Calculated properties

## B3 AlAs
PBEsol+D3 results
harmonic mean of the directional hole effective masses: 0.227 m₀

## vacancy-ordered double perovskite Cs2SnCl6 (Fm-3m), at 4.5 GPa
LDA results
remark: doubtful
harmonic mean of the directional hole effective masses: 1.068 m₀

## half-Heusler HfPtGe, under uniaxial strain of +1.6% in the [001] direction
PBE results
harmonic mean of the directional hole effective masses: 0.314 m₀

## tetragonal K2PdBr4 (P4/mmm, #123)
WC results
remark: doubtful
harmonic mean of the directional hole effective masses: 3.436 m₀

## tetragonal MgZn2S3 (I-4m2, #119)
PBEsol results
harmonic mean of the directional hole effective masses: 0.453 m₀

## trigonal Al3AsSb2 (P3m1, #156), under uniaxial strain of -1.5% in the [0001] direction
LAK results
harmonic mean of the directional hole effective masses: 0.222 m₀
strain energy: 2.269 meV per atom
uniaxial stress (tension positive): -1.704 GPa

## calcite-type ScBO3 (R-3c, #167), P = 4.5 GPa
r²SCAN results
remark: doubtful
harmonic mean of the directional hole effective masses: 1.709 m₀

## stishovite (SiO2) (P42/mnm)
GLLB-SC results
harmonic mean of the directional hole effective masses: 1.275 m₀

## CuAu-ordered InGaP2 (P-4m2), -2% biaxial strain in the (001) plane
rSCAN results
harmonic mean of the directional hole effective masses: 0.203 m₀
strain energy: 7.201 meV per atom
average in-plane stress (tensile positive): -2.644 GPa

## wurtzite AlN (P63mc, #186)
RPBE+D3(BJ) results
harmonic mean of the directional hole effective masses: 0.671 m₀

## rhombohedral RbSe3Cl (R3m, #160)
r²SCAN results
remark: doubtful
harmonic mean of the directional hole effective masses: 1.949 m₀

## tetragonal PbTiO3 (P4mm)
GLLB-SC results
harmonic mean of the directional hole effective masses: 0.597 m₀